Simulation summary

formula & symmetry & functional & result \\
\hline
KUSe$_{3}$S & P2$_{1}$/m, #11 & r²SCAN+rVV10 & electron effective mass at 10° from [10$\bar{1}$] 26 m_0; m$_{e}$*[010] 27 m_0; electron effective mass at 21° from [101] 41 m_0 \\
ZnInGaSe$_{2}$S$_{2}$ & C2, #5 & DFT (r2SCAN) & m$_{e}$* (5° from c*) 0.19 m_0; electron mass 5° off the a-axis 0.20 m_0; m$_{e}$*[010] 0.25 m_0 \\